Simulation summary

* Ba4SbBiO (space group I4mm): r²SCAN+D4 ΔE$_f$ -1.76 eV per atom
* hexagonal dipotassium ditelluride (KTe) (space group P6$_3$/mmc, no. 194): r2SCAN theoretical largest gap near E$_F$ 0.979 eV, theoretical HOMO-LUMO energy gap ΔE$_{HL}$ 0.979 eV
* orthorhombic Mg$_4$NiZn (space group Fmmm, no. 69), $\mathrm{Cd_{Mg}}$ defect (site 2 of 2), 1 of 16 replaced: r2SCAN DOS within ~0.4 eV of E$_F$ 0.385 states/eV per atom
* rhombohedral InFeB$_2$O$_6$ (space group R$\bar{3}$, no. 148), $\mathrm{Zn_{In}}$ defect, 1 of 4 replaced: r2SCAN (remark: not the ground state) substitution energy E$_{sub}$ 2.43 eV
* tetragonal Ti$_2$MoSb (space group P4/mmm, no. 123): PET-OMat-S (machine-learned potential) VRH shear modulus G 50.12 GPa, VRH Young's modulus 134.3 GPa, C$_{11}$ 203.3 GPa, C$_{12}$ 106.3 GPa, C$_{13}$ 98.93 GPa, C$_{33}$ 247.0 GPa
* orthorhombic Ca$_2$PtPdSn$_4$ (space group Amm2, no. 38), $\mathrm{Au_{Pd}}$ defect, 1 of 4 replaced: PBEsol substitution energy E$_{sub}$ 0.72 eV
* rhombohedral Ti$_3$Ag$_3$S$_8$ (space group R$\bar{3}$m, no. 166), $\mathrm{Ti_{i}}^{0}$ defect, 28-atom supercell, elemental reference states: BLYP (remark: doubtful: it includes the strain energy of another functional's geometry) ΔE$_f$ -2.47 eV
* CeCoGe3 (space group I4mm), Zr substituting for Ce, 1 in 5: HSE12s (remark: doubtful: the cells may be in different spin or electronic states, so their differences needn't come from the stated change) DOS within ~0.4 eV of E$_F$ 0.500 states/eV per atom
* trigonal TaWSSe$_3$ (space group P3m1, no. 156), $\mathrm{Sc_{W}}$ defect (next to 6 Se), 1 of 6 replaced: r2SCAN DOS within ~0.4 eV of E$_F$ 0.450 states/eV per atom
* monoclinic ordered Cd$_{0.5}$Zn$_{0.125}$Hg$_{0.375}$Se$_{0.5}$Te$_{0.5}$ (space group Cm, no. 8): Stillinger-Weber (force field) average volume per atom 30.1 Å³/atom
* ScSbO4 (space group I41md), neutral Sb vacancy, 24-atom cell, from the pure elements: r2SCAN ΔE$_f$ 13.30 eV
* monoclinic Pd$_5$Au (space group C2/m, no. 12), $\mathrm{V_{Pd}}^{0}$ defect (site 3 of 3), 36-site supercell, μ_Au at the Au-rich limit: r²SCAN+SOC (remark: doubtful: it includes the strain energy of another functional's geometry) ΔE$_f$ 1.12 eV
* rhombohedral Ca$_2$SCl$_2$ (space group R$\bar{3}$m, no. 166), nanosheet, 1-layer: HSE06+D3 cleavage energy E$_{cl}$ 0.15 J/m2
* cubic Pu$_3$Ga (space group Pm$\bar{3}$m, no. 221), (111) slab, film 5.1 angstroms in thickness: PBEsol+SOC (remark: not the ground state) theoretical band gap 0.00 eV
* tetragonal iron trigallide (FeGa$_3$) (space group P4$_2$/mnm, no. 136), $\mathrm{Be_{Ga}}$ defect (2-fold site), 1 of 24 replaced: PBEsol substitution energy E$_{sub}$ 1.12 eV
* monoclinic Y$_4$CuSeS$_2$ (space group P2/m, no. 10), $\mathrm{P_{Se}}$ defect, 1 of 4 replaced: r2SCAN substitution energy E$_{sub}$ 0.36 eV